a parallel bilayer of CdI2-type ZnCl2 on HfS2 sliding from AbC AbC to AbC BcA stacking (stacking order: bottom → top, anions: uppercase, in-plane lattices: strained to match) was studied in r2SCAN+rVV10 (remark: not checked against measurements), where its interlayer slip barrier from AbC AbC stacking equals 14.88 meV per unit cell, its areal energy barrier to sliding, leaving the AbC AbC stacking configuration equals 1.334 meV/Å² and its energy barrier for sliding out of AbC BcA stacking equals 7.77 meV per unit cell.